First-principles data

TaNbV2O10 (Pm), +3.38% shear strain between [010] and [100] by DFT (r2SCAN) → direction-averaged hole mass m_h (harmonic mean) 2.639 m₀
wurtzite AlAs (P63mc), +3.6% biaxial strain in the (10-10) plane, other dimensions held by HSE06@PBE → computed smallest valence-to-conduction band gap at the same k-point 1.973 eV; vs experiment: unstrained AlAs (zincblende, F-43m): smallest direct gap = 2.95 eV (300 K)